First-principles data

r2SCAN gives a Ga atom (neighbours O at 1.81, 1.93, 1.99 and 2.32 Å; H at 1.68 Å; nearest metal Zn at 3.10 Å; 1.68 Å from the defect) at an O vacancy holding one H (charge 0; as H on metal; the missing O was bonded to 3 Ga; nearest metals Ga at 1.7 Å, Ga at 1.9 Å, Ga at 2.2 Å, Ga at 3.0 Å and Zn at 3.4 Å) in amorphous InGaZnO4 (cooled at 3 K/ps) (remark: not checked against measurements; a learned potential made the glass; this method's Ga and In couplings were 30 to 70% too small in two measured radicals; the isotropic part lacks core polarization; this form is never the stable one in HSE06) a ⁶⁹Ga isotropic hyperfine coupling constant of 470 MHz, a ⁶⁹Ga hyperfine tensor principal component with the smallest absolute value of 441 MHz, a principal value of A(⁶⁹Ga) with the second-largest magnitude of 442 MHz and a principal ⁶⁹Ga hyperfine coupling constant of largest magnitude of 526 MHz.
HSE06 ΔSCF on r2SCAN geometries gives a Ga atom (neighbours O at 1.83, 1.84, 1.88 and 1.91 Å; nearest metal Ga at 3.06 Å; 2.39 Å from the defect) at interstitial H (charge +1; as a hydroxyl; nearest metals Ga at 2.3 Å, Ga at 2.4 Å, Ga at 2.7 Å, Ga at 2.7 Å and Ga at 3.0 Å) in Ga$_2$O$_3$ in the amorphous state (remark: not checked against measurements; a learned potential made the glass; without the cell's charged background, about 0.2 eV higher per unit of positive charge) a ΔE$_B$(Ga 2p) with respect to the pristine-film Ga average of 0.58 eV.